compound; symmetry; method; computed electronic band gap [eV]
monoclinic lutetium tantalate; Pc, #7; GGA-PBE; 3.63